## Mo2Se5Ta2Te3 (P1), neutral Ta-site vacancy (V_Ta) (next to 5 Se and 1 Te), 24 atoms per supercell
rev-vdW-DF2 results
DOS near EF (about ±0.4 eV): 0.341 states/eV per atom